Computed values

Formula, Space group, Case, Method, Remark, Result
InGa3Te2Se2, R3m, -, LDA, -, theoretical energy gap between occupied and unoccupied states 0.078 eV
Zr3Nb2N5, C2/m, "neutral Nb-on-Zr antisite (site 1 of 2), 30-atom cell", PBEsol, -, electronic DOS in a window of about ±0.4 eV centered on the Fermi energy 0.351 states/eV per atom
Sr2Au4InSi3, P-4m2, -, r2SCAN-L, -, heat of formation -0.4 eV atom⁻¹
Bi₂Sn₃PdSr₃, P31m, -, PBEsol+DMFT, -, max. long-lived d moment (PM state) 0.019 μ_B; maximum instantaneous local moment of a d shell 0.640 μ_B
NiCuCo₁₀, Cm, -, r2SCAN, -, heat of formation 0.0 eV atom⁻¹
Pt₁₂Mg₃Ge, P4/mmm, "neutral magnesium antisite on the platinum site (site 3 of 5), relative to the pure elements, supercell of 32 atoms", PBEsol, -, formation energy -0.6 eV
ZnAuLa₂Si₂(112̄0) surface, P6̄m2, thickness t = 8.5 Å, HSEsol, -, theoretical band gap 0.0 eV
Si, Ia-3, "Ir substituting for Si, 1 in 64", PBEsol, doubtful, substitution energy -0.5 eV
Ag₃CaSr(001) surface, Cmcm, thickness t = 9.3 Å, v2-sregTM, -, electronic DOS in a window of about ±0.2 eV centered on the Fermi energy 0.527 states/eV per atom
Ti₂TeSe₆, C2/m, -, HSE06+D3(BJ), -, theoretical smallest valence-to-conduction band gap at the same k-point 0.701 eV
Cu₂RhBa₂, R3̄m, "zinc dopant on a copper site, on 1 of 14 sublattice sites", HSE06, -, electronic DOS in a window of about ±0.4 eV centered on the Fermi energy 0.612 states/eV per atom
Ta8V, I4/mmm, -, HISS, -, theoretical band gap 0.0 eV
NiBa₂B₂O₆, C2/m, -, PBEsol, -, min. optical phonon freq. at Γ (imag. as negative) 60.78 1/cm
IrNi2, I4/mmm, "Pt substituting for Ni, 1 in 18", HISS, -, electronic DOS in a window of about ±0.4 eV centered on the Fermi energy 0.780 states/eV per atom
MoNb₂Se₂Te₄, P3m1, "phosphorus dopant on a selenium site (site 2 of 2), 25% P doping", optB88-vdW, -, electronic DOS in a window of about ±0.4 eV centered on the Fermi energy 0.611 states/eV per atom
Mo2VO6, P42/mnm, "(001) surface, 4.2 Å film", r2SCAN, -, nearest-neighbor distance averaged over all atoms 1.817 Å; slab thickness between the outermost nuclei 3.526 Å; shortest nearest-neighbor distance 1.779 Å